tetragonal Cu₂CdHfTe₄ (space group P4̄2m) by HSEsol -> volume 30.4 Å³/atom
tetragonal Ti₃Co₂H₂ (space group I4/mmm) by r2SCAN -> largest atomic moment 1.35 μB, magnetisation 0.30 T, size of the spin polarisation at Fermi level 79 %, lead of parallel spins over the best other order 12 meV per magnetic atom